According to PBEsol, HfMoO5 [C2] (at 4 GPa) has a volume of 11.7 Å³/atom.